Calculated properties

MS2 run on B2CNi2Y (I4/mmm) (remark: doubtful) finished: mean density of states in a window of roughly ±0.2 eV centred on EF = 0.498 states/eV per atom
PBEsol run on CdHgTe2 (P4/mmm) finished: mean density of states in a window of roughly ±0.2 eV centred on EF = 0.455 states/eV per atom, average vF = 6.988 10⁵ m/s
rSCAN run on Al6Cu2Rh (C2/m) finished: mean density of states in a window of roughly ±0.2 eV centred on EF = 0.267 states/eV per atom
PBEsol run on AlPt3 (Pm-3m) finished: mean density of states in a window of roughly ±0.2 eV centred on EF = 0.656 states/eV per atom, average vF = 3.868 10⁵ m/s
revPBE run on CoGePtSi (Pmc21) finished: mean density of states in a window of roughly ±0.2 eV centred on EF = 0.255 states/eV per atom
LDA run on C2NNb3Ta3 (P3) finished: mean density of states in a window of roughly ±0.2 eV centred on EF = 0.338 states/eV per atom
PBE run on Co2GeNi2Si3 (Pm), -1.5% biaxial strain in the (100) plane finished: mean density of states in a window of roughly ±0.2 eV centred on EF = 0.342 states/eV per atom
PBE run on GePt2Si (P21/m), +3% biaxial strain in the (010) plane finished: mean density of states in a window of roughly ±0.2 eV centred on EF = 0.298 states/eV per atom, strain energy per atom = 16.60 meV per atom, direction-averaged in-plane stress σip (positive for tension) = 4.891 GPa
PBE run on C2HfTi (C2/m), +3.6% biaxial strain in the (100) plane finished: mean density of states in a window of roughly ±0.2 eV centred on EF = 0.157 states/eV per atom
PBEsol run on TiHf2VSi4 (Pmmm) finished: mean density of states in a window of roughly ±0.2 eV centred on EF = 0.568 states/eV per atom
PBEsol run on BrNTi2 (P-6m2), +2% biaxial strain in the (0001) plane finished: mean density of states in a window of roughly ±0.2 eV centred on EF = 0.606 states/eV per atom, average vF = 2.939 10⁵ m/s, strain energy per atom = 11.53 meV per atom, direction-averaged in-plane stress σip (positive for tension) = 6.772 GPa
RPBE run on BiFe2LaO6 (R32), at 5 GPa finished: mean density of states in a window of roughly ±0.2 eV centred on EF = 0.489 states/eV per atom, electron spin polarization in an energy window around EF = -64.83 %, largest local magnetic moment (spin contribution) = 2.711 Bohr magnetons